Q: What does LAK on r²SCAN geometries give for a Ga atom (bonded to 4 O; 3.10 Å from the defect) at an O vacancy (charge 0; the missing O was bonded to 1 In, 1 Ga and 1 Zn; nearest metals In at 1.7 Å, Zn at 2.0 Å, Ga at 2.1 Å, Zn at 2.8 Å and Ga at 3.1 Å) in a-InGaZnO4 obtained at a quenching rate of 3 K ps⁻¹ (remark: such values missed their lab check; a learned potential made the glass; it may ionize in a larger cell)?
A: The quadrupole coupling C_Q of ⁷¹Ga is 32.2 MHz.

Q: What does LAK on r²SCAN geometries give for a Ga atom (bonded to 4 O at 1.79 to 1.87 Å) in amorphous In-Ga-Zn oxide (In:Ga:Zn = 1:3:2) (defect-free, quenched sample 2) (remark: such values missed their lab check; a learned potential made the glass)?
A: The quadrupole coupling C_Q of ⁷¹Ga is 15.4 MHz.

Q: What does HSE06 on r²SCAN geometries give for a Ga atom (bonded to 5 O; to 6 O without the defect; 2.14 Å from the defect) at an O vacancy (charge +2; the missing O was bonded to 3 Ga; nearest metals Ga at 2.1 Å, Ga at 2.1 Å, Ga at 2.3 Å, Ga at 2.7 Å and Ga at 3.1 Å) in glassy Ga2O3 (remark: such values missed their lab check; a learned potential made the glass)?
A: The quadrupole coupling C_Q of ⁷¹Ga is -17.4 MHz.

Task: estimate the HSE06 on r²SCAN geometries result for a Ga atom (bonded to 6 O at 1.93 to 2.06 Å) in non-crystalline In-Ga oxide of metal composition In:Ga = 1:5 (sample 2, generated by quenching, no defect introduced) (remark: such values missed their lab check; a learned potential made the glass).
Answer: quadrupole coupling C_Q of ⁷¹Ga -4.4 MHz

Task: estimate the r²SCAN with semicore states result for a Ga atom (bonded to 4 O at 1.80 to 1.93 Å) in amorphous In-Ga oxide (In:Ga = 1:1) (defect-free, quenched sample 2) (remark: such values missed their lab check; a learned potential made the glass; the sign means little, as η is near 1).
Answer: quadrupole coupling C_Q of ⁷¹Ga -23.9 MHz

Task: estimate the HSE06 on r²SCAN geometries result for a Ga atom (bonded to 4 O; 3.64 Å from the defect) at interstitial H (charge -1; as a hydroxyl; nearest metals Ga at 2.5 Å, Ga at 2.5 Å, Zn at 2.6 Å, Zn at 2.7 Å and Ga at 3.1 Å) in non-crystalline Ga-Zn oxide of metal composition Ga:Zn = 2:1 (remark: such values missed their lab check; a learned potential made the glass; metals trap two of the electrons, and in HSE06 such forms are almost never as stable as charge +1; includes a lasting rearrangement of the glass).
Answer: quadrupole coupling C_Q of ⁷¹Ga -19.7 MHz